## Ti4PtC2 (Cmcm)
DFT-r2SCAN results
DOS at E_F: 0.45 per eV per atom